rev-vdW-DF2 predicts that a sheet of germanium carbide in Imm2 (1 monolayer) has a nearest-neighbor distance averaged over all atoms of 1.850 Å, a separation of the outermost nuclei along the surface normal of 6.093 Å, a cell length a of 2.726 Å and a unit cell dimension b of 3.158 Å.